First-principles data

compound  symmetry  system  theory  result
Gd2NiPtO6  P21/c  (11-3) surface  r2SCAN  ionization potential 5.44 eV
Ni₂Ga  P6₃/mmc  (101̄3) surface plane, spin-paired calculation  r2SCAN  work function Φ 4.67 eV
SrGa₂Al₂  I4/mmm  (001) surface plane  r2SCAN  E_surf 0.97 J/m²
Sn₃GeO₅  P2₁  (101) surface plane  r2SCAN  E_surf 0.17 J/m²